[optB88-vdW] Ti2Pd2Ni2InAl (P-4m2), neutral Ni-on-In antisite, 32-atom cell (remark: doubtful: the average over energy may be far from the value at the Fermi level itself, and can even change the other way): density of states within about 0.4 eV of the Fermi level = 0.814 states/eV per atom
[HSE06] La2Au4Ga3Si (P-4m2): density of states within about 0.4 eV of the Fermi level = 0.404 states/eV per atom
[MACE-MPA-0+D3(BJ) (machine-learned potential)] nevskite (BiSe) (P-3m1), Cd substituting for Bi (site 2 of 3), 1 in 18: substitution energy = -0.12 eV
[HISS] Pd13Ni2 (P-1), (100) surface, 9.3 Å film (remark: doubtful: it includes the strain energy of another functional's geometry): surface energy = 1.50 J/m²
[mBEEF] GaMo6Si (Pm-3), W-on-Mo substitution (W_{Mo}), 1 in 24: density of states within about 0.4 eV of the Fermi level = 0.454 states/eV per atom
[PBEsol] chalcopyrite GaCuSe2 (I-42d), Hf-on-Cu substitution (Hf_{Cu}), 1 in 8: substitution energy = 1.55 eV
[PBEsol] MnGdGe2O7 (Cmme), neutral Gd-on-Mn antisite (Gd_{Mn}), 44-atom cell: net spin moment of the cell = 47 μB, largest spin moment on one atom = 6.884 μB
[HSE06] Ti2GeO6 (P42/mnm), (0 0 1) slab, 17.6 Å film: calculated band gap = 3.02 eV
[OFR2] AlHf2N MAX phase (P63/mmc): density of states within about 0.2 eV of the Fermi level = 0.345 states/eV per atom
[HSE06] MnCs3H5 (I4/mcm), K-on-Cs substitution (K_{Cs}) (8-fold site), 1 in 12: lattice constant a = 8.323 Å, lattice constant c = 12.60 Å, mean distance from the doped site to its 8 nearest neighbours = 3.075 Å, change in volume per atom = -2.044 %
[r2SCAN] Zn11NiMg (P-1), neutral O interstitial defect (O_{i}), 26-atom cell: density of states within about 0.4 eV of the Fermi level = 0.271 states/eV per atom
[HSEsol] ScSbS2 (C2/c): density of states within about 0.4 eV of the Fermi level = 0.138 states/eV per atom
[rVV10] h-BN (P63/mmc): calculated widest gap near the Fermi level = 4.150 eV, calculated gap between filled and empty levels = 4.150 eV; vs measured: band gap = 6.4 eV (hexagonal, approximate)
[HSE06] CdMg3AsSe2I (P1): mean distance from Mg to its 3 nearest neighbours = 2.569 Å
[HSEsol] Ga2Li10SeS7 (Pm), far pair: calculated widest gap near the Fermi level = 3.700 eV, calculated gap between filled and empty levels = 3.700 eV
[PET-MAD-S 1.6 (machine-learned potential)] Ga3AuLa3Ge2 (P-62m): formation energy = -0.75 eV per atom
[SevenNet-0+D3(BJ) (machine-learned potential)] Al2VCl8 (C2/c), neutral Al monovacancy (v_{Al}), 44-atom cell, from the pure elements: formation energy = 2.80 eV
[r2SCAN] Zn4RhZr5 (P4/mmm): density of states within about 0.2 eV of the Fermi level = 0.475 states/eV per atom
[r2SCAN+rVV10] Cu4Pt2Co (Immm), (1 0 0) slab, 6.7 Å film (remark: doubtful: it includes the strain energy of another functional's geometry): surface energy = 2.26 J/m²
[r2SCAN] PdTiGe (P31m), Ta-on-Ti substitution (Ta_{Ti}), 1 in 9: lattice constant a = 6.583 Å, lattice constant c = 3.734 Å, mean distance from the doped site to its 11 nearest neighbours = 2.865 Å, change in volume per atom = 0.106 %
[OFR2] Cu4TlS3 (P4/mmm): density of states within about 0.4 eV of the Fermi level = 0.501 states/eV per atom
[r2SCAN] BeGePAs (Cc), Si substituting for P, 1 in 8: lattice constant a = 7.511 Å, lattice constant b = 7.457 Å, lattice constant c = 6.526 Å, mean distance from the doped site to its 4 nearest neighbours = 2.313 Å, change in volume per atom = 0.503 %
[HISS] Al2InP2As (P63mc): calculated band gap = 1.81 eV
[HSE06] PtTaZrGe2 (Cm): density of states within about 0.4 eV of the Fermi level = 0.379 states/eV per atom